Simulation summary

| crystal | symmetry | case | method | remark | change in fault energy per 1% of sites, estimated for a dilute random solid solution [mJ/m²] |
|---|---|---|---|---|---|
| Ru | P63/mmc, #194 | substitutional Mn solute on the Ru site at the (0001) deformation fault (I2) | r²SCAN | this method missed its lab check | -15.8 |
| Cu | Fm-3m | Ga on Cu's site at the extrinsic stacking fault on (111) | r²SCAN | this method missed its lab check | -5.9 |
| Ir (iridium) | Fm-3m | bismuth replacing iridium at the intrinsic stacking fault on the (111) plane | r²SCAN | this method missed its lab check | -20.4 |
| Au | Fm-3m, #225 | Ag_Au at the (111) intrinsic stacking fault | r2SCAN (VASP) | this method missed its lab check; no larger than its uncertainty | 0.0 |